Calculated properties

- 4H-SiC [P63mc], Al on C's site, 4H polytype, hexagonal (h) C site, charge +1, 2 unpaired electrons, no free-carrier scattering, 1e20 defects/cm³, averaged over directions: HSE06 (partly with r2SCAN force constants) + T-matrix and Boltzmann transport (remark: the same calculation in r2SCAN missed its lab check on dopants that give free carriers; the defect's scattering is probably a little low; leaves out scattering by the defect's spin or reorientation; from a small supercell, whose images affect the defect strongly) κ_lat at 300 K with the defect modeled as a pure force-constant perturbation 181 W/mK
- beta-Ga₂O₃, point defect N_{O}, 3-fold O site (2 tetrahedral Ga neighbors), q = -1, without phonon–carrier scattering, n_def = 1e20 cm⁻³, isotropic average: HSE06 (partly with r2SCAN force constants) + T-matrix and Boltzmann transport (remark: the same calculation in r2SCAN missed its lab check on dopants that give free carriers; the defect's scattering is probably a little low) lattice thermal conductivity at 300 K with a boundary scattering length of 20 nm 5.45 W/mK, lattice thermal conductivity at 300 K with a boundary scattering length of 100 nm 8.72 W/mK, lattice thermal conductivity at 300 K with a boundary scattering length of 1000 nm 13.1 W/mK
- ZnInGaO₄ [R3m, #160], point defect Be_{Ga}, ordered approximant, 1e20 defects/cc, each with charge -1, excl. free-carrier scattering, directional avg.: PBEsol (partly with r2SCAN force constants) + T-matrix and Boltzmann transport (remark: the same calculation in r2SCAN missed its lab check on dopants that give free carriers; the real, disordered material conducts heat much less well) lattice thermal conductivity at 300 K with defect scattering from the mass difference only 22.5 W/mK
- C [Fd-3m], Au on C's site, neutral, 3 unpaired electrons: PBEsol (partly with r2SCAN force constants) + T-matrix and Boltzmann transport (remark: the same calculation in r2SCAN missed its lab check; leaves out scattering by the defect's spin or reorientation; rough, as it's largely extrapolated to long waves; from a small supercell, whose images affect the defect strongly) lattice thermal conductivity (LTC) with 1 × 10^21 defects/cm^3 at T = 300 K 86.4 W/mK
- AlN, point defect H_{N}, 1×10²⁰ defects per cm³, -1 charge state, spin 1/2, H relaxed to an interstitial-like position next to its vacated site, excluding scattering by free carriers, orientationally averaged: HSE06 (partly with r2SCAN force constants) + T-matrix and Boltzmann transport (remark: the same calculation in r2SCAN missed its lab check on dopants that give free carriers; leaves out scattering by the defect's spin or reorientation; the change in the bonds probably reaches beyond the atoms calculated; from a small supercell, whose images affect the defect strongly; rough, as a distortion around the defect is nearly unstable) lattice thermal conductivity at 300 K with defect scattering from the mass difference only 321 W/mK